DFT results

Crystal, Case, Functional, Remark, Result
"model SiOCH: methylated a-SiO2, 2.8 Si-CH3 nm⁻², 1.4 OH nm⁻²", "reaction O-H* + Hf(OiPr)4 → O-Hf(OiPr)3* + iPrOH (Hf(OiPr)4 = tetraisopropoxohafnium), 1.45 nm² supercell", ωB97M-V//r2SCAN+rVV10, not checked against measurements; one patch of a glass that a learned potential made; the slab may have a lower form, reaction energy (from the separated reactants to the adsorbed products) -1.88 eV; reaction energy (from the separated reactants to the separated products) -0.84 eV; desorption energy of the gaseous product 1.04 eV
amorphous Al2O3 with 7.2×10¹⁴ OH/cm², "reaction [C6H6N]* + WF6 → F* + [C6H6N]WF5 at a full inhibitor layer of aniline (bound by aniline + OH* → C6H6N* + H2O; 4.5 per nm²), 1.11 nm² supercell", HSE06-D3(BJ)//r2SCAN+rVV10, not checked against measurements; one patch of a glass that a learned potential made; the slab has a lower form, reaction energy (from the separated reactants to the separated products) 0.75 eV
bare TiN(100) surface, "reaction MoCl5 → MoCl4* + Cl* at a full inhibitor layer of butylphosphonic acid (bound by BuPO3H2 → PC4H10O3* + ½ H2; 5.6 per nm²), less one molecule per cell,, 1.78 nm² supercell", rev-vdW-DF2//r2SCAN+rVV10, "not checked against measurements; a product has no bond to the surface, and might desorb", reaction energy (from the separated reactants to the adsorbed products) -1.41 eV
SiHI3(a) → SiHI2(a) + I(a) on CoSi(100)-Co/Si, -, rev-vdW-DF2, not checked against measurements; an adsorbate has partly split, reaction energy (each species adsorbed separately) -0.56 eV
Si27C18O45H54 model of organosilicate glass (SiCOH) with a methyl-to-silicon ratio of 2:3, "reaction Si-O + H2 → Si-H + H-O of one molecule with one Si-O bond, single site chosen for a low-energy transition state: bond length 1.63 Å, Si under attack with 3 O and 1 C neighbors, departing O with 2 Si neighbors and a bond angle of 134°", rev-vdW-DF2 on r2SCAN+rVV10 geometries, the same calculation in r2SCAN+rVV10 missed its lab check on reaction energies; the glass is a bond-switching model, "reaction energy (from the free gas and the empty glass, negative if favourable) 1.21 eV"
Si0.5Ge0.5(100)-(2×1) with one F per dimer atom, "etch step (*Ge)SiF3 + *Ge-F → *Ge + *Ge + SiF4(g) (SiF4 leaving, with a neighbour's F; once the site has reacted with 2 F2), initial Si site coordination: 3 F at 1.56/1.59/1.59 Å + 1 Ge at 2.36 Å, A_cell = 1.22 nm²", HSE06-D3(BJ)//r2SCAN+rVV10, r2SCAN+rVV10 missed its lab check on desorption; one random arrangement of the alloy, reaction energy (to the separated products) -0.30 eV; desorption energy of the gaseous product 0.43 eV
the reaction PH3* → PH2* + H* on Rh(211), -, RPBE//rev-vdW-DF2, not checked against measurements, reaction energy (each species adsorbed separately) -0.90 eV
clean Si(001) 2×1, "reaction 2 Sb (top layer) → Sb2(g) + a dimer vacancy (desorption of a group V dimer) at the two atoms of one dimer (bare Sb and bare Sb), 2.36 nm² surface cell", rev-vdW-DF2//r2SCAN+rVV10, not checked against measurements; its electronic state is in doubt, reaction energy (to the separated products) 5.21 eV
surface reaction C2H5_ads → CH3CH_ads + H_ads on single-crystal Ru(10-15), -, optB88-vdW//rev-vdW-DF2, not checked against measurements, reaction energy (each species adsorbed separately) -0.25 eV
step in which adsorbed Rh(CH2CHCH2)3 and adsorbed H react to give adsorbed Rh(CH2CHCH2)2 and adsorbed CH3CHCH2 on Al/Rh-terminated RhAl(110), -, RPBE//rev-vdW-DF2, this method puts whole depositions too far uphill, reaction energy (each species adsorbed separately) -1.59 eV
dissociation of adsorbed CH3CH2I into adsorbed CH2CH2I and H on CH2CHCH2-precovered Mo(110) (2.7 CH2CHCH2 per nm²), surface cell area 1.12 nm², rev-vdW-DF2, not checked against measurements, reaction energy (each species adsorbed separately) 0.06 eV
bare NiO(100), "etch step HCl(g) → Cl (on 1 Ni) + H (on 1 O) (HCl splitting its H-Cl bond, starting over Ni and O), 1.38 nm² cell", ωB97M-V//r2SCAN+rVV10, not checked against measurements; no Hubbard U, reaction energy (from the separated reactants to the product) -1.20 eV
the reaction cyclo[CCHCH2CH2CHCHCHCH]* → cyclo[CCHCH2CHCHCHCHCH]* + H* on Si-terminated IrSi(011) (axes b < a < c), -, r2SCAN+rVV10//rev-vdW-DF2, not checked against measurements, reaction energy (each species adsorbed separately) -0.13 eV
reaction Co(iPr-dad)* → Co* + iPr-dad* on Si-terminated CoSi2(111), "iPr-dad: 1,4-diisopropyl-1,4-diazabutadiene", optB88-vdW//rev-vdW-DF2, this method puts whole depositions too far uphill, reaction energy (each species adsorbed separately) 0.16 eV
surface reaction SiN(CH3)2* → N(CH3)2* + Si* on the Si-terminated NiSi2(111) surface, -, rev-vdW-DF2, not checked against measurements, reaction energy (each species adsorbed separately) -0.10 eV
reaction CuCl* + H* → Cu* + HCl* on Al-terminated θ-CuAl2(001), -, RPBE//rev-vdW-DF2, this method puts whole depositions too far uphill; the surface itself rearranges, reaction energy (each species adsorbed separately) 1.40 eV
clean (111) facet of Pt, "reaction Hf(NMe2)4 → Hf(NMe2)3* + NMe2* (Hf(NMe2)4 = tetrakis(dimethylamido)hafnium) at a full inhibitor layer of acetylacetone (enol) (bound by Hacac → C5H7O2* + ½ H2; 2.4 per nm²), 1.67 nm² supercell", r2SCAN+rVV10, "not checked against measurements; other bonds change too; the inhibitors move aside, over an unknown barrier", reaction energy (from the separated reactants to the adsorbed products) -0.33 eV
"Cl atom transfer from adsorbed MoCl2 to the Si-terminated Mo3Si(110) surface, leaving MoCl*", -, rev-vdW-DF2, this method puts whole depositions too far uphill, reaction energy (each species adsorbed separately) 0.21 eV
"surface reaction CH2C(C)C(CH2)CH2_ads → CH2CCH2_ads + CH2CC_ads on RuAl(100), Al termination", -, rev-vdW-DF2, not checked against measurements, reaction energy (each species adsorbed separately) 0.44 eV
the reaction Al(C2H5)3Cl* + Ti(CH3)Cl2* → Al(C2H5)2Cl* + Ti(C2H5)(CH3)Cl2* on Al-terminated Al3Ti(110), -, optB88-vdW//rev-vdW-DF2, this method puts whole depositions too far uphill, reaction energy (each species adsorbed separately) -0.47 eV
reaction Ti(CH3CH(CH3)O)2* → Ti(CH3CH(CH3)O)(CH3C(CH3)O)* + H* on Si-terminated C49-TiSi2(021) (axes a < c < b), -, rev-vdW-DF2, this method puts whole depositions too far uphill; the surface itself rearranges, reaction energy (each species adsorbed separately) -0.28 eV
phosphosilicate glass with one P to eight Si (modelled as Si32P4O74), "reaction P=O + H2O → P(OH)-OH of one molecule with one P=O bond, at one 1.45 Å bond picked for a low transition state and for a low product, with the attacked P bonded to 4 O, and the double bond's O to 1 P", r2SCAN+rVV10, this method missed its lab check on reaction energies; the glass is a bond-switching model, "reaction energy (from the free gas and the empty glass, negative if favourable) -0.15 eV"
the reaction W((CH3)3CN)(N(CH3)2)2* → W(N(CH3)2)2* + (CH3)3CN* on W(110), -, RPBE//rev-vdW-DF2, this method puts whole depositions too far uphill, reaction energy (each species adsorbed separately) -1.25 eV
the reaction TiBr* → Ti* + Br* on Si-terminated TiSi(210) (axes b < c < a), -, RPBE//rev-vdW-DF2, this method puts whole depositions too far uphill, reaction energy (each species adsorbed separately) 1.06 eV